Computed values

Crystal; Space group; System; Functional; Remark; Substitution energy [eV]
ordered Ir3In0.5Al0.5; P4/mmm; Au_Ir center (next to 4 In and 8 Ir), 1/24 substitution; GGA-PBEsol; -; 0.03
Ti6RhCu; Fmmm; Ag_Cu center, 1/4 substitution; HSE06 hybrid DFT; -; 0.62
chalcopyrite CdSiAs2; -; N_As center, 1/16 substitution; r2SCAN meta-GGA; -; 0.22
Rh2O3(II)-type Al2O3; -; substitutional vanadium on the aluminum site, 1/16 substitution; HSE06 hybrid DFT; -; 1.06
Ga2AlB2As5; Cm; Te_B center (site 1 of 2), 1/12 substitution; PET-OMat-S+D3(BJ) (machine-learned potential); -; 2.01
TaMo3C2N2; P-6m2; B_C center, 1/8 substitution; MACE-MPA-0 (machine-learned potential); -; 0.03
Mg4Sc5Au; P4/mmm; Mn_Mg center (8-fold site), 1/16 substitution; r2SCAN meta-GGA; -; 0.60
Pb7SnSe3Te5; P1; In_Pb center (site 2 of 7), 1/14 substitution; rev-vdW-DF2; doubtful: it includes the strain energy of another functional's geometry; 0.54
Li2YScSe4; P2/m; Pb_Sc center, 1/4 substitution; TM; doubtful: it includes the strain energy of another functional's geometry; 4.17
Au2CuIn2Sn; P-4m2; Pt_Cu center, 1/4 substitution; MACE-MPA-0 (machine-learned potential); -; -0.33
CrAs2; Pnn2; S substituting for As, 1 in 24; PET-OMat-S (machine-learned potential); -; -0.52
SrZn2O3; Immm; Hg_Zn center, 1/18 substitution; r2SCAN meta-GGA; -; 3.38